First-principles data

Crystal; Space group; Method; net spin moment [μ_B/atom]
FeCo3Pd3; Imm2; v2-sregTM; 1.3